{"compound": "In2Al3O8", "space_group": "C2/m, no. 12", "method": "r²SCAN", "average volume per atom [Å^3/atom]": 11}
{"compound": "tetragonal barium magnesium disilicate", "method": "HSE", "average volume per atom [Å^3/atom]": 15}
{"compound": "Al4P3N", "space_group": "Pm-3m, no. 221", "method": "PET-OMAD-S (machine-learned potential)", "average volume per atom [Å^3/atom]": 14}
{"compound": "Ru2PdNi3GeSi2", "space_group": "Amm2, no. 38", "method": "OFR2", "average volume per atom [Å^3/atom]": 12}
{"compound": "Pd8SnSb2", "space_group": "C2/m, no. 12", "method": "GGA-PBEsol", "average volume per atom [Å^3/atom]": 16}
{"compound": "ordered Ta0.25Nb0.75NiSi", "space_group": "Pm, no. 6", "method": "GGA-PBEsol", "average volume per atom [Å^3/atom]": 13}
{"compound": "Ge4N4SO", "space_group": "Cm", "method": "HSE", "average volume per atom [Å^3/atom]": 15}
{"compound": "SrCaAg", "space_group": "I4mm, no. 107", "method": "GGA-PBEsol", "average volume per atom [Å^3/atom]": 32}
{"compound": "ScAsS3", "space_group": "P21/m", "method": "HSE06+D3(BJ)", "average volume per atom [Å^3/atom]": 20}
{"compound": "ZrTi2SnSe8", "space_group": "P2, no. 3", "method": "rev-vdW-DF2", "average volume per atom [Å^3/atom]": 24}
{"compound": "ordered Ba0.75Sr0.25", "space_group": "C2/m, no. 12", "method": "PET-MAD-S 1.6 (machine-learned potential)", "average volume per atom [Å^3/atom]": 63}
{"compound": "Ta2PtAl3", "space_group": "P63/mmc, no. 194", "method": "EAM (force field)", "remark": "doubtful: it relaxed to a cell whose proportions differ from the given one's by over 8%", "average volume per atom [Å^3/atom]": 17}